At the DFT-PBEsol level, a 3-atom Ni cluster on α-cristobalite SiO2(101) with 4.9 single silanols per nm² (lowest form found, unreacted with the surface) (remark: the same calculation in r2SCAN+rVV10 missed its lab check; may include a change of the surface itself; rests on an intact structure that is metastable against reacting with the surface; the flat form isn't level) shows a reaction energy for cluster(N) → cluster(N−1) + isolated adatom, all adsorbed of 1.56 eV.